First-principles data

phonons at Γ and the response to a field (r2SCAN) run on CdSbAs (I2_12_12_1, No. 24), temperature: 900, bands: hse06, carriers: holes, doping: 19 finished: static dielectric constant εs (AMSET input) = 22.6, effective polar optical phonon energy = 11 meV
phonons at Γ and the response to a field (r2SCAN) run on TaLiSe2 (R-3m, No. 166), temperature: 300, bands: hse06, carriers: holes, doping: 19 finished: static dielectric constant εs (AMSET input) = 16.1, effective polar optical phonon energy = 40 meV
phonons at Γ and the response to a field (r2SCAN+rVV10) run on Sn2Mg7Sb2 (R-3m, No. 166), temperature: 300, bands: hse06, carriers: electrons, doping: 19 finished: static dielectric constant εs (AMSET input) = 25.8, effective polar optical phonon energy = 23 meV
phonons at Γ and the response to a field (r2SCAN) run on SnGaCuTe4 (I-4, No. 82), temperature: 600, bands: hse06, carriers: electrons, doping: 19 finished: static dielectric constant εs (AMSET input) = 14.3, effective polar optical phonon energy = 20 meV